Computed values

Crystal; Space group; Case; Functional; Result
Mo3AlGa2Sb3; No. 42; -2.4% biaxial (100) strain at constant perpendicular cell length; r²SCAN; lowest optical-branch frequency at the BZ center (negative for an imaginary mode) 110.5 1/cm
HgMoF6; R-3m; -; r²SCAN; lowest optical-branch frequency at the BZ center (negative for an imaginary mode) 27.24 1/cm
K2BiRuO6; No. 225; -; SevenNet-0 (machine-learned potential); lowest optical-branch frequency at the BZ center (negative for an imaginary mode) -80.68 1/cm
Tl3VO4 (thallium(I) orthovanadate); No. 44; +1.5% strain applied along the [100] axis; PBEsol; "lowest optical-branch frequency at the BZ center (negative for an imaginary mode) 21.00 1/cm; mean electronic dielectric constant ε∞ 5.817; directionally averaged long-wavelength refractive index 2.412"
ordered Ba0.5Ca0.5As; No. 187; -2% strain applied along the [1-100] axis; SG4; lowest optical-branch frequency at the BZ center (negative for an imaginary mode) 95.12 1/cm
ZnGa7; No. 225; -; PBEsol; lowest optical-branch frequency at the BZ center (negative for an imaginary mode) 26.71 1/cm
CuAl2-type iron digermanide; -; pressure: 6 GPa; r²SCAN; lowest optical-branch frequency at the BZ center (negative for an imaginary mode) 144.4 1/cm
LiNbO3-type zinc metagermanate; No. 161; +1% strain applied along the [11-20] axis; PBEsol; "lowest optical-branch frequency at the BZ center (negative for an imaginary mode) 122.2 1/cm; mean electronic dielectric constant ε∞ 4.880; directionally averaged long-wavelength refractive index 2.209"
InAsO4 (indium orthoarsenate); No. 63; -; PET-OMat-S+D3(BJ) (machine-learned potential); "lowest optical-branch frequency at the BZ center (negative for an imaginary mode) 77.14 1/cm; average κL at room temperature 8.460 W m-1 K-1; isotropic average of the lattice thermal conductivity tensor at room temperature in the absence of isotopic disorder 8.468 W m-1 K-1"
FeCoNi2; No. 123; +1% equibiaxial strain in (001); MEAM (force field); lowest optical-branch frequency at the BZ center (negative for an imaginary mode) 193.2 1/cm
anti-CdCl2-type yttrium hypocarbide; -; -; optPBE-vdW; lowest optical-branch frequency at the BZ center (negative for an imaginary mode) 126.9 1/cm
Zn3CdSSeTe2; Cm; -; r²SCAN; lowest optical-branch frequency at the BZ center (negative for an imaginary mode) 55.83 1/cm
RbKSb2S4; C2; -; HSE06; lowest optical-branch frequency at the BZ center (negative for an imaginary mode) 41.97 1/cm
NbAl2; No. 191; -; HSE06; lowest optical-branch frequency at the BZ center (negative for an imaginary mode) 116.0 1/cm
ScTi5W2Zn4; No. 139; -; PET-OMat-S (machine-learned potential); lowest optical-branch frequency at the BZ center (negative for an imaginary mode) 79.00 1/cm
BaPtS6; No. 2; -; PBEsol; lowest optical-branch frequency at the BZ center (negative for an imaginary mode) 36.80 1/cm